Computed values

crystal & symmetry & functional & remark & result \\
\hline
BiSbI6 & R3 & MACE-MPA-0+D3(BJ) (machine-learned potential) & - & c$_{44}$ 6.59 GPa; Poisson's ratio (Voigt–Reuss–Hill average) 0.215 \\
CoAl$_2$ intermetallic & P$\bar{3}$m1, No. 164 & MEAM (force field) & doubtful: it relaxed to a cell whose proportions differ from the given one's by over 8% & c$_{44}$ 93.47 GPa \\
In4AlSb5 & R3m & PET-OMat-S (machine-learned potential) & - & c$_{44}$ 15.90 GPa \\
In$_3$P$_2$As & I$\bar{4}$m2, No. 119 & PBE & - & c$_{44}$ 38.68 GPa \\
Ga$_2$TeSe & P3m1, No. 156 & PET-OMat-S+D3(BJ) (machine-learned potential) & - & c$_{44}$ 10.61 GPa \\
Cd$_{2}$In$_{2}$AlGaO$_{8}$ & No. 160 & PBEsol & - & c$_{44}$ 24.39 GPa; highest Γ-point phonon frequency of the simulation cell 719.6 cm-1 \\
Zn$_2$Cd$_2$Te$_3$Se & R3m, No. 160 & Stillinger-Weber (force field) & - & c$_{44}$ 20.68 GPa; highest Γ-point phonon frequency of the simulation cell 291.0 cm-1; Poisson's ratio (Voigt–Reuss–Hill average) 0.304; longitudinal sound speed in the polycrystalline material 3.758 km/s; transverse acoustic velocity v$_T$ in polycrystalline form 1.995 km/s; Debye temperature from elastic constants 214.7 K \\
InAlGa2O6 & R3 & PBEsol & - & c$_{44}$ 77.91 GPa; highest Γ-point phonon frequency of the simulation cell 662.8 cm-1; ΔE$_{mix}$ vs. R3 InAl$_3$O$_6$ and R3 InGa$_3$O$_6$ 2.127 meV per atom; Poisson's ratio (Voigt–Reuss–Hill average) 0.309; longitudinal sound speed in the polycrystalline material 7.246 km/s; transverse acoustic velocity v$_T$ in polycrystalline form 3.809 km/s \\
NaAgCl2 & P4/mmm & PET-OMAD-S (machine-learned potential) & - & c$_{44}$ 10.00 GPa \\
ScZnAlO4 & R3m & rigid-ion Morse (force field) & - & c$_{44}$ 77.99 GPa; Poisson's ratio (Voigt–Reuss–Hill average) 0.340; longitudinal sound speed in the polycrystalline material 8.143 km/s; transverse acoustic velocity v$_T$ in polycrystalline form 4.009 km/s; Debye temperature from elastic constants 609.0 K \\
Ge$_4$SnSiN$_8$ & R3m, No. 160 & PET-OMat-S (machine-learned potential) & - & c$_{44}$ 140.7 GPa; highest Γ-point phonon frequency of the simulation cell 788.4 cm-1; ΔE$_{mix}$ vs. R3m Ge$_2$SiN$_4$ and R3m Ge$_2$SnN$_4$ 53.28 meV per atom; Poisson's ratio (Voigt–Reuss–Hill average) 0.204; Vickers hardness (empirical model) 23.21 GPa; longitudinal sound speed in the polycrystalline material 8.155 km/s \\
Mg$_3$CdS$_3$Se & R3m, No. 160 & PET-OMAD-S (machine-learned potential) & - & c$_{44}$ 13.29 GPa; highest Γ-point phonon frequency of the simulation cell 330.8 cm-1; Poisson's ratio (Voigt–Reuss–Hill average) 0.370; longitudinal sound speed in the polycrystalline material 4.876 km/s; transverse acoustic velocity v$_T$ in polycrystalline form 2.217 km/s; Debye temperature from elastic constants 258.3 K \\
CuAu-ordered Ga$_2$PAs & P$\bar{4}$m2, No. 115 & r2SCAN & - & c$_{44}$ 66.15 GPa; Poisson's ratio (Voigt–Reuss–Hill average) 0.230; longitudinal sound speed in the polycrystalline material 5.620 km/s; transverse acoustic velocity v$_T$ in polycrystalline form 3.328 km/s; Debye temperature from elastic constants 394.9 K \\
Al$_2$GaAs$_2$Sb & P3m1, No. 156 & PET-OMat-S+D3(BJ) (machine-learned potential) & - & c$_{44}$ 31.31 GPa; Poisson's ratio (Voigt–Reuss–Hill average) 0.267; Vickers hardness (empirical model) 5.185 GPa; longitudinal sound speed in the polycrystalline material 4.956 km/s; transverse acoustic velocity v$_T$ in polycrystalline form 2.795 km/s; Debye temperature from elastic constants 317.0 K \\
CoNiCu$_2$Al$_6$ intermetallic & P3m1, No. 156 & EAM (force field) & - & c$_{44}$ 18.87 GPa \\
LiGaSe$_2$ (lithium gallium diselenide) & R3m, No. 160 & PET-OMAD-S+D3(BJ) (machine-learned potential) & - & c$_{44}$ 10.70 GPa; Poisson's ratio (Voigt–Reuss–Hill average) 0.334; longitudinal sound speed in the polycrystalline material 3.656 km/s; transverse acoustic velocity v$_T$ in polycrystalline form 1.824 km/s; Debye temperature from elastic constants 218.0 K \\